r2SCAN predicts that the C interstitial (C_{i}) in hexagonal TaB2 in P6/mmm (under 1 bar each of CH4 and H2, if no compound forms) (remark: not checked against measurements; the real crystal is probably full of vacancies, unlike this ideal one) has a log10 of the carbon solubility (atoms per host atom) at 100 °C of -84.1, a log10 of the carbon solubility (atoms per host atom) at 400 °C of -44.3 and a log10 of the carbon solubility (atoms per host atom) at 800 °C of -25.6.